Computed values

1. ScCrBr6 [P-31c]: r2SCAN+U+rVV10 Sc 3d orbital occupancy per atom 1.6, Cr 3d orbital occupancy per atom 4.5, barycentre of the filled part of the Cr 3d band referenced to the valence band edge Ev -2.05 eV, Br 4p orbital occupancy per atom 5.4, barycentre of the filled part of the Br 4p band referenced to the valence band edge Ev -1.66 eV
2. RbTl2PaCl8 [P2/m]: r2SCAN+rVV10 electron density-of-states effective mass 23 m_0, Nc at room temperature 2.7e+21 per cm³, CB1–CB2 separation 0.20 eV, hole effective mass mh* 7.3 m_0, m*_DOS,h 9.8 m_0, effective density of states for holes at room temperature 7.7e+20 per cm³
3. Y3PdZn2 [P4/mmm]: r²SCAN modulus of elasticity in shear 36.4 GPa, E-modulus 93.9 GPa, Poisson ratio 0.29, theoretical density 6.30 g/cm^3, bulk modulus 73.9 GPa, universal elastic anisotropy index 0.11
4. CuGe [P63/mmc]: r²SCAN hyperbolic bandwidth 0.00 eV, average interband ε₂ between 800 and 2500 nm 42
5. D03 Ta3W: r²SCAN 450 nm reflectance 47 %, 550 nm reflectance 45 %, 633 nm reflectance 47 %, 650 nm reflectance 48 %
6. K3Ac2NpTe6 [C2/m]: r2SCAN+rVV10 Vzz(Ac) 4.66 ×10²¹ V/m², electric field gradient asymmetry η at the actinium nucleus 0.30
7. BaGaBi3 [Pmn21]: r2SCAN+rVV10 ρλ along the worst axis 35.0 ×10⁻¹⁶ Ω m²
8. Ca2AgIn3 [Pmm2]: r²SCAN 450 nm reflectance 54 %, 550 nm reflectance 59 %, 633 nm reflectance 65 %, 650 nm reflectance 67 %